Simulation summary

| Formula | Space group | Functional | Computed Eg [eV] |
|---|---|---|---|
| Al2BP2As | I-4m2 | DSH | 1.56 |